First-principles data

- YB6 [No. 221], +1% biaxial strain in the (110) plane: DFT (r2SCAN) crystallographic density D_x 3.687 g/cc, mean nearest-neighbor separation 1.827 angstrom, distance from boron to the closest atom in its first coordination shell 1.630 angstrom, maximum first-shell bond length around boron 1.751 angstrom, strain component in the direction normal to (110) -0.794 % [measured: unstrained YB6 (Pm-3m): density 3.72 g/cm³ (288 K)]
- MnAu5 [No. 65]: DFT (PBEsol) crystallographic density D_x 17.37 g/cc, mean nearest-neighbor separation 2.822 angstrom, a-axis lattice constant 4.062 angstrom, b-axis lattice constant 12.20 angstrom, lattice parameter c 4.012 angstrom, mean bond length between the Au site and its 12 nearest neighbours 2.866 angstrom
- RuNi2Cu5 [No. 12]: DFT (r2SCAN) crystallographic density D_x 9.562 g/cc, mean nearest-neighbor separation 2.504 angstrom, a-axis lattice constant 8.193 angstrom, b-axis lattice constant 3.549 angstrom, lattice parameter c 7.120 angstrom, ∠(a, c) of the conventional cell 115.9 degrees
- MgIn2SiSe6 [No. 148]: DFT (r2SCAN) crystallographic density D_x 5.369 g/cc, mean nearest-neighbor separation 2.554 angstrom, a-axis lattice constant 6.743 angstrom, lattice parameter c 17.81 angstrom, mean bond length between the In site and its 6 nearest neighbours 2.775 angstrom
- La2Pd2Al [No. 43]: DFT (PBEsol) crystallographic density D_x 7.643 g/cc, mean nearest-neighbor separation 2.768 angstrom, a-axis lattice constant 10.04 angstrom, b-axis lattice constant 15.73 angstrom, lattice parameter c 5.695 angstrom, mean bond length between the La site and its 15 nearest neighbours 3.404 angstrom
- GaCl2 [No. 8]: r2SCAN+rVV10 crystallographic density D_x 2.832 g/cc, mean nearest-neighbor separation 2.337 angstrom, a-axis lattice constant 7.768 angstrom, b-axis lattice constant 9.213 angstrom, lattice parameter c 6.025 angstrom, ∠(a, c) of the conventional cell 130.1 degrees [measured: GaCl2 (Pnna): density 2.74 g/cm³]
- GeTe [Pm-3m]: DFT (r2SCAN) crystallographic density D_x 6.762 g/cc, mean nearest-neighbor separation 3.173 angstrom, a-axis lattice constant 3.664 angstrom, mean bond length between the Ge site and its 8 nearest neighbours 3.173 angstrom [measured: GeTe (R3m): density 6.2 g/cm³ (approximate)]
- CsCl-type ZnO: DFT (r2SCAN) crystallographic density D_x 7.296 g/cc, mean nearest-neighbor separation 2.291 angstrom, a-axis lattice constant 2.646 angstrom, mean bond length between the Zn site and its 8 nearest neighbours 2.291 angstrom [measured: ZnO (P63mc): density 5.66 g/cm³ (300 K)]
- HfZr3Mo2Si4 [Imma]: DFT (r2SCAN) crystallographic density D_x 7.396 g/cc, mean nearest-neighbor separation 2.558 angstrom, a-axis lattice constant 7.568 angstrom, b-axis lattice constant 9.480 angstrom, lattice parameter c 9.469 angstrom
- SnB2Te4 [I422]: DFT (PBEsol) crystallographic density D_x 6.036 g/cc, mean nearest-neighbor separation 2.425 angstrom, a-axis lattice constant 7.726 angstrom, lattice parameter c 5.999 angstrom, mean bond length between the Sn site and its 8 nearest neighbours 3.276 angstrom
- Ru9Mo [No. 187]: DFT (PBEsol) crystallographic density D_x 12.37 g/cc, mean nearest-neighbor separation 2.635 angstrom, a-axis lattice constant 2.701 angstrom, lattice parameter c 21.37 angstrom, mean bond length between the Mo site and its 12 nearest neighbours 2.705 angstrom
- Zn2InBi2 [No. 139]: DFT (r2SCAN) crystallographic density D_x 8.229 g/cc, mean nearest-neighbor separation 2.970 angstrom, a-axis lattice constant 4.082 angstrom, lattice parameter c 16.07 angstrom, mean bond length between the Bi site and its 4 nearest neighbours 2.825 angstrom
- Mg2CuFeO3Se [No. 129]: DFT (PBEsol) crystallographic density D_x 4.902 g/cc, mean nearest-neighbor separation 2.063 angstrom, a-axis lattice constant 3.690 angstrom, lattice parameter c 14.68 angstrom, average first-shell bond length around the Mg site 2.114 angstrom
- ordered Cd0.4Hg0.6Se [No. 119]: DFT (r2SCAN) crystallographic density D_x 6.930 g/cc, mean nearest-neighbor separation 2.666 angstrom, a-axis lattice constant 4.362 angstrom, lattice parameter c 30.77 angstrom, mean bond length between the Hg site and its 4 nearest neighbours 2.677 angstrom
- Ba4AlInSn2Sb2 [Pm]: DFT (PBEsol) crystallographic density D_x 5.437 g/cc, mean nearest-neighbor separation 3.074 angstrom, a-axis lattice constant 8.338 angstrom, b-axis lattice constant 4.920 angstrom, lattice parameter c 8.743 angstrom, ∠(a, c) of the conventional cell 93.51 degrees
- Ti2MnAu2CoAl2 [P-4m2]: DFT (PBEsol) (remark: doubtful) crystallographic density D_x 9.659 g/cc, mean nearest-neighbor separation 2.672 angstrom, a-axis lattice constant 3.963 angstrom, lattice parameter c 7.197 angstrom, mean bond length between the Au site and its 8 nearest neighbours 2.677 angstrom
- Ag5Ga4 [No. 139]: DFT (PBEsol) crystallographic density D_x 9.116 g/cc, mean nearest-neighbor separation 2.822 angstrom, a-axis lattice constant 8.742 angstrom, lattice parameter c 3.900 angstrom, mean bond length between the Ga site and its 12 nearest neighbours 2.857 angstrom
- Pt4AuZn3 [No. 139]: DFT (r2SCAN) crystallographic density D_x 16.44 g/cc, mean nearest-neighbor separation 2.680 angstrom, a-axis lattice constant 4.030 angstrom, lattice parameter c 14.60 angstrom, mean bond length between the Au site and its 12 nearest neighbours 2.814 angstrom
- V2ReS4Se2 [No. 156]: rVV10 crystallographic density D_x 5.589 g/cc, mean nearest-neighbor separation 2.443 angstrom, a-axis lattice constant 3.231 angstrom, lattice parameter c 18.87 angstrom, mean bond length between the V site and its 6 nearest neighbours 2.384 angstrom
- URhGa [No. 189]: DFT (PBEsol) crystallographic density D_x 12.80 g/cc, mean nearest-neighbor separation 2.687 angstrom, a-axis lattice constant 6.732 angstrom, lattice parameter c 4.072 angstrom, mean bond length between the Ga site and its 4 nearest neighbours 2.608 angstrom [measured: a = 7.006 Å (Fe2P type)]
- SnS [P21/m]: rVV10 crystallographic density D_x 4.889 g/cc, mean nearest-neighbor separation 2.671 angstrom, a-axis lattice constant 4.269 angstrom, b-axis lattice constant 4.123 angstrom, lattice parameter c 6.061 angstrom, ∠(a, c) of the conventional cell 106.3 degrees [measured: SnS (herzenbergite, Pnma): density 5.22 g/cm³]
- MgNi6As4 [No. 187]: DFT (PBEsol) crystallographic density D_x 7.753 g/cc, mean nearest-neighbor separation 2.380 angstrom, a-axis lattice constant 6.851 angstrom, lattice parameter c 3.563 angstrom, average first-shell bond length around the Ni site 2.528 angstrom
- PbZn5Se2Te4 [No. 156]: hybrid DFT (HSE06) crystallographic density D_x 5.692 g/cc, mean nearest-neighbor separation 2.618 angstrom, a-axis lattice constant 4.256 angstrom, lattice parameter c 22.36 angstrom, mean bond length between the Pb site and its 4 nearest neighbours 3.113 angstrom
- La2Ni2SnSiC2 [P4mm]: DFT (r2SCAN) crystallographic density D_x 6.657 g/cc, mean nearest-neighbor separation 2.202 angstrom, a-axis lattice constant 3.909 angstrom, lattice parameter c 9.238 angstrom, average first-shell bond length around the C site 2.513 angstrom